Relaxed structures from a DFT study of an O vacancy near the interface of SiO2 on Si0.75Ge0.25(001) strained to Si

They can include metastable forms and reference structures, such as a clean host or a free molecule. Learned potentials proposed many of the starting structures, and made any amorphous part.

A periodic cell (Ge40H12O137Si226), relaxed in HSE06:
415
Lattice="10.8886 10.8886 0 -10.8886 10.8886 0 0.5327 0.1803 30.2467" pbc="T T T"
O -8.074 8.199 0.154
O 2.819 8.201 0.171
O -2.565 2.718 0.276
O -2.57 13.604 0.27
Si 1.663 7.108 0.612
Si -6.948 9.317 0.624
Si 3.939 9.325 0.639
Si 4.402 15.03 0.635
Si 1.652 17.998 0.592
Si -1.733 9.119 0.75
Si -9.601 12.154 0.71
Si 1.283 12.176 0.713
Si -6.472 15.015 0.661
Si -3.423 7.381 0.78
Si -3.641 12.454 0.771
Si 7.246 12.463 0.776
Si -1.459 14.682 0.84
Si -3.429 18.271 0.787
Si -1.738 20.005 0.759
Si -1.448 3.783 0.86
Si 2.826 5.428 1.863
Si -5.303 8.206 1.944
Si 2.814 16.32 1.851
Si -2.567 5.526 1.992
Si 0.097 8.211 1.977
Si 5.584 8.21 1.954
Si -8.061 10.917 1.976
Si 2.818 10.927 1.978
Si -2.573 16.414 1.993
Si 0.096 19.096 1.975
Si -2.591 10.854 2.101
Si 8.294 10.857 2.104
Si -5.208 13.649 2.067
Si 5.674 13.669 2.052
Si 0.06 2.604 2.177
Si 0.053 13.514 2.169
Si 1.513 4.067 3.316
Si -6.683 6.785 3.259
Si 4.207 6.787 3.269
Si -9.412 9.549 3.348
Si -6.677 12.287 3.328
Si 4.209 12.3 3.32
Si 1.509 14.965 3.315
Si -3.894 4.15 3.403
Si -1.184 6.811 3.383
Si -4.029 9.551 3.406
Si 1.474 9.554 3.35
Si 6.859 9.554 3.411
Si -3.894 15.035 3.407
Si -1.185 17.698 3.382
Si -1.269 12.182 3.511
Si 9.619 12.174 3.52
Si -8.014 8.171 4.663
Si -2.589 8.189 4.714
Si 2.873 8.175 4.665
Si -8.011 13.645 4.717
Si 2.875 13.651 4.713
Ge -5.353 16.341 4.747
Ge 5.534 16.343 4.743
Si -2.588 19.077 4.715
Si -2.577 2.757 4.782
Ge 0.15 5.409 4.755
Ge 0.126 10.83 4.835
Ge -5.375 10.911 4.786
Ge 5.51 10.92 4.781
Si -2.575 13.645 4.785
Ge 0.148 16.301 4.758
Ge 0.129 21.711 4.837
Ge -3.942 6.838 6.147
Ge 1.54 6.827 6.133
Si -6.725 9.5 6.138
Si 4.162 9.507 6.135
Ge -3.941 17.726 6.149
Ge 1.541 17.716 6.134
Si -1.219 4.06 6.172
Si -1.272 9.482 6.185
Ge -9.368 12.28 6.154
Ge -3.955 12.293 6.177
Ge 1.521 12.283 6.153
Ge 6.933 12.296 6.176
Si -1.218 14.948 6.174
Si -6.693 14.967 6.154
Si 4.195 14.969 6.152
Si -1.271 20.367 6.188
Si -2.577 5.424 7.518
Si 2.876 5.441 7.544
Si -5.342 8.194 7.531
Si 0.117 8.153 7.527
Si 5.545 8.198 7.527
Si -8.036 10.867 7.531
Si -2.589 10.88 7.547
Si 2.852 10.87 7.531
Si 8.298 10.881 7.544
Si -5.338 13.646 7.547
Si 5.55 13.648 7.547
Si -2.576 16.312 7.519
Si 2.877 16.329 7.545
Si 0.118 19.04 7.529
Si 0.126 2.727 7.557
Si 0.128 13.615 7.559
Si 1.52 4.063 8.89
Si -1.235 6.79 8.875
Si 4.207 6.831 8.905
Si -3.964 9.528 8.893
Si 1.486 9.506 8.879
Si 6.924 9.53 8.891
Si -6.699 12.268 8.864
Si -1.248 12.257 8.912
Si 4.19 12.269 8.865
Si 9.638 12.259 8.911
Si -3.93 14.964 8.892
Si 1.522 14.951 8.892
Si 6.958 14.966 8.893
Si -1.234 17.677 8.876
Si 4.209 17.717 8.908
Si 1.486 20.394 8.88
Si -2.589 8.153 10.222
Si -2.589 19.043 10.218
Ge 0.122 5.405 10.266
Si 2.851 8.194 10.275
Ge -5.356 10.909 10.265
Ge 0.114 10.854 10.285
Ge 5.533 10.91 10.265
Si -8.002 13.619 10.268
Si -2.587 13.627 10.292
Si 2.888 13.618 10.27
Si 8.3 13.628 10.293
Ge -5.307 16.325 10.279
Ge 0.124 16.292 10.266
Ge 5.582 16.322 10.285
Si 2.853 19.082 10.276
Ge 0.113 21.744 10.282
Si -1.28 9.464 11.637
Si 9.604 9.469 11.634
Si -1.228 4.06 11.693
Ge -3.909 6.822 11.697
Ge 1.518 6.786 11.68
Si -6.72 9.563 11.673
Si 4.169 9.563 11.672
Ge -9.349 12.246 11.671
Ge 1.541 12.245 11.673
Ge -3.993 12.297 11.707
Ge 6.894 12.298 11.709
Si -1.226 14.947 11.691
Si 4.228 14.946 11.686
Si -6.661 14.951 11.678
Ge -3.908 17.711 11.692
Ge 1.52 17.673 11.678
Si 0.155 2.709 13.032
Si 0.055 8.103 13.015
Si -5.338 8.228 12.993
Si 5.553 8.227 12.988
Si -2.654 10.807 12.98
Si 8.234 10.811 12.983
Si 0.155 13.596 13.032
Si 0.056 18.997 13.004
Si -2.55 5.418 13.09
Si 2.924 5.418 13.064
Si -8.023 10.894 13.129
Si 2.865 10.89 13.132
Si -2.547 16.309 13.085
Si 2.922 16.304 13.065
Si -5.354 13.669 13.159
Si 5.531 13.659 13.169
Si -1.265 12.161 14.232
Si 9.622 12.168 14.237
Si 1.438 9.423 14.324
Si 1.431 20.318 14.317
Si 1.566 4.035 14.39
Si 4.272 6.875 14.366
Si -4.005 9.513 14.416
Si 6.879 9.516 14.414
Si 1.562 14.924 14.394
Si 4.263 17.766 14.369
Si -1.241 6.788 14.488
Si -3.905 15.014 14.489
Si 6.98 15.01 14.493
Si -1.237 17.684 14.476
Si -6.704 12.3 14.552
Si 4.178 12.288 14.567
Si 0.017 10.745 15.584
Si 10.908 10.754 15.586
Si 2.822 8.142 15.711
Si -2.5 13.524 15.669
Si 8.38 13.52 15.678
Si 2.808 19.039 15.708
Ge 0.21 5.387 15.79
Ge -5.119 5.73 15.837
Ge 5.784 5.739 15.838
Si -2.626 8.199 15.798
Si 8.275 8.211 15.783
Ge 0.211 16.291 15.784
Si 3.03 2.965 15.94
Ge -5.3 10.908 15.892
Ge 5.574 10.883 15.91
Si 3.015 13.846 15.947
O 1.072 0.881 16.319
O 1.061 11.779 16.305
Si -0.815 3.604 16.961
Si -0.817 14.512 16.952
Si 4.224 4.593 17.082
Si 1.819 6.545 17.101
Si -6.915 9.605 17.092
Si 3.975 9.569 17.139
Si -1.473 9.738 17.077
Si 9.415 9.75 17.072
Si -3.572 12.046 17.123
Si 7.298 12.038 17.125
Si 4.2 15.482 17.08
Si 1.804 17.451 17.114
O 2.321 2.631 17.436
Si 0.797 12.902 17.442
O 2.305 13.512 17.445
Si 0.818 2.01 17.452
Ge -3.951 7.157 17.501
Ge 6.961 7.178 17.488
O 3.036 5.59 17.639
O -2.511 10.896 17.623
O 8.375 10.903 17.626
O 3.018 16.485 17.637
H -7.843 10.533 17.792
H 3.034 10.504 17.814
H -1.275 3.994 18.305
H -1.276 14.91 18.295
O 1.09 7.181 18.406
O -0.898 8.937 18.39
O -4.046 12.927 18.409
O 6.801 12.907 18.409
O -5.849 14.868 18.351
O 5.01 14.867 18.35
O 1.072 18.074 18.425
O -0.901 19.844 18.385
Si -5.546 8.549 18.615
Si 5.385 8.544 18.663
O 0.355 1.246 18.799
O 0.295 12.125 18.766
Si -0.259 7.649 19.146
Si -4.543 14.297 19.104
Si 6.3 14.273 19.109
O -3.367 4.457 19.191
O -1.306 6.401 19.194
O -3.336 15.383 19.186
Si -0.259 18.581 19.176
O -1.317 17.346 19.287
Si -2.885 6.008 19.387
Si -2.901 16.945 19.406
O -4.945 9.833 19.463
O 5.946 9.864 19.481
O -6.139 7.526 19.761
O 4.938 7.485 19.842
Si 0.091 1.313 20.386
Si 0.013 12.123 20.35
O 0.183 8.126 20.625
O -5.008 13.949 20.594
O 5.803 13.915 20.586
O 0.203 19.112 20.631
O -1.575 12.049 20.71
O 9.398 12.169 20.767
O 0.719 2.701 20.887
O 0.688 10.771 20.945
O 0.64 13.482 20.918
O -3.146 6.337 20.968
Si -5.255 10.393 20.955
Si 5.719 10.394 20.998
O -10.137 10.858 21.027
O -6.247 11.66 20.999
O -3.265 17.288 20.967
O 4.639 11.59 21.119
O -7.593 13.88 21.195
O 3.232 13.779 21.257
Si -6.334 7.664 21.367
Si -6.16 13.213 21.442
Si 4.89 7.568 21.481
O 7.101 11.013 21.518
Si 4.695 13.169 21.486
Si 0.042 9.424 21.574
O -3.859 10.874 21.585
O 1.608 15.832 21.608
Si 0.079 20.389 21.611
O 1.725 5.035 21.668
O 3.033 18.145 21.715
Si 1.849 3.407 21.786
O 3.335 7.243 21.835
O -5.975 9.193 21.777
O -1.544 9.673 21.801
O 9.385 9.779 21.827
Si -2.296 11.104 21.822
Si 8.646 11.215 21.845
Si 1.769 14.214 21.799
O 5.225 9.122 21.879
O -5.364 6.687 22.2
Si -3.869 6.124 22.405
Si -4.14 17.171 22.351
Si 2.312 16.954 22.534
Si 2.493 6.106 22.603
O -4.222 15.604 22.817
O -3.915 4.565 22.856
O 0.774 9.159 22.978
O -5.705 13.391 22.984
O 5.203 13.42 23.002
O 0.77 20.062 23.027
O 1.587 2.862 23.278
O -2.106 11.773 23.27
O 8.764 11.861 23.312
O 1.496 13.728 23.311
O 3.449 16.144 23.347
O 3.61 5.249 23.406
O -3.163 6.972 23.59
O 1.289 17.57 23.613
O -3.424 17.928 23.619
O 1.49 6.756 23.678
Si -4.747 14.415 23.794
Si 6.193 14.403 23.821
H 1.996 3.279 24.041
H 1.946 14.148 24.047
Si 0.567 18.912 24.142
Si 0.703 8.077 24.168
O -0.991 18.582 24.298
O -0.815 7.675 24.462
O -3.597 13.529 24.498
Si -2.788 12.137 24.675
Si 8.081 12.122 24.741
O 7.208 13.478 24.664
Si -2.284 7.253 24.919
O 5.324 15.258 24.884
Si 3.913 16.027 24.877
Si -2.413 18.136 24.875
Si 3.953 5.081 24.967
O -5.578 15.109 25
O -3.743 10.897 25.148
O 7.157 10.843 25.159
O 1.348 8.692 25.494
O 4.064 17.491 25.523
O 1.17 19.398 25.547
O 2.701 4.24 25.563
O 4.122 6.535 25.627
O 2.739 15.137 25.559
O -1.579 12.379 25.717
O -2.233 16.751 25.719
O -2.186 5.876 25.779
O -2.892 8.467 25.819
O 9.292 12.355 25.782
O 7.963 8.425 25.875
O -5.428 8.851 25.942
H -8.236 10.536 25.886
O 5.439 8.837 25.987
Si -4.001 9.617 26.122
H 2.855 10.626 26.114
Si 6.874 9.592 26.158
O 0.737 2.707 26.418
O 0.751 13.612 26.392
Si -6.357 7.696 26.62
Si 2.035 20.292 26.586
Si 4.55 7.672 26.698
Si 2.142 9.469 26.664
Si -0.748 13.161 26.849
Si -0.758 2.265 26.897
Si 2.007 3.59 26.87
Si 2.025 14.487 26.853
O -1.548 3.65 27.226
Si -1.938 5.229 27.24
O -7.679 8.438 27.193
O -1.549 14.541 27.175
Si -1.94 16.12 27.185
O 3.224 8.4 27.273
O -3.973 10.227 27.632
O 3.11 13.54 27.577
O -7.777 13.552 27.589
O 6.916 10.22 27.657
O -5.607 15.087 27.696
O 5.281 15.07 27.655
O 1.059 20.87 27.744
O 1.598 4.804 27.837
O -5.531 6.864 27.752
O 5.394 6.878 27.841
O 1.087 9.991 27.776
O 1.613 15.69 27.835
O -0.71 16.948 27.873
O -0.726 6.059 27.953
O -5.532 12.375 28.003
O 5.357 12.365 27.994
O -3.312 5.405 28.064
O -0.565 12.098 28.068
O 10.329 12.101 28.12
O -3.288 16.29 28.053
Si 4.559 13.743 28.256
Si -6.33 13.75 28.277
Si 5.994 16.374 28.327
Si -4.86 16.369 28.371
Si -4.739 11.148 28.721
Si 6.146 11.151 28.733
Si 0.56 5.559 28.81
Si 0.12 10.804 28.785
Si 11.013 10.783 28.792
Si 0.551 16.455 28.774
O -0.969 9.776 29.419
O 9.919 9.761 29.426
O 1.377 6.75 29.532
O -5.778 10.208 29.537
O 1.36 17.646 29.511
H -3.168 7.315 29.595
O 5.104 10.219 29.551
H -3.167 18.208 29.6
O -3.673 11.84 29.709
O 7.212 11.851 29.714
O 4.405 14.051 29.838
O -0.031 15.402 29.839
O 0.009 4.49 29.874
O -6.492 14.05 29.859
O 5.741 16.294 29.932
H 2.371 2.395 29.99
H 2.385 13.301 29.999
O -5.086 16.261 29.977
O -9.912 11.237 30.082
O 0.943 11.287 30.083
